Compound & Space group & System & Method & Remark & Computed energy band gap [eV] \\
\hline
cubic AlB$_{3}$As$_{4}$ & P$\bar{4}$3m, cubic & -4.5% (001) biaxial strain, out-of-plane dimension fixed & HSE06 & - & 1.18 \\
rhombohedral K$_{4}$ZnP$_{2}$ & R$\bar{3}$m, rhombohedral & - & PBE & - & 0.97 \\
orthorhombic GeSi$_{5}$ & Imm2, orthorhombic & - & GW (G0W0 from PBE) & - & 1.03 \\
orthorhombic Mg$_{2}$RuO$_{4}$ & Cmce, orthorhombic & - & PBEsol & - & 0.00 \\
rhombohedral CoO & R3m, rhombohedral & under biaxial strain of -3% in the (0001) plane & WC & - & 0.00 \\
tetragonal TaNbI$_{8}$ & P422, tetragonal & - & LDA & - & 0.00 \\
tetragonal Li$_{4}$SrSe$_{2}$Br$_{2}$ & P4/mmm, tetragonal & +0.75% [110] uniaxial strain & HSE06@PBE & - & 3.68 \\
monoclinic Ge$_{5}$S$_{2}$Se$_{3}$ & C2/m, monoclinic & under 1.5 GPa pressure & HSE06@PBE & doubtful: the step to a band edge, which was taken from another method's bands, may not hold here & 0.00 \\
AlB3P4 & Pmm2 & at 1.5 GPa & r2SCAN+D3(BJ) & - & 0.37 \\
ZrTi2N3 & Immm & +1% biaxial strain in the (010) plane, other dimensions held & PBE & - & 0.00 \\
tetragonal CaMnFeP$_{2}$ & I$\bar{4}$m2, tetragonal & +2% (001) biaxial strain, out-of-plane dimension fixed & PBE & - & 0.00 \\
rhombohedral K$_{3}$Li$_{3}$PAs & R3m, rhombohedral & - & PBEsol & - & 1.06 \\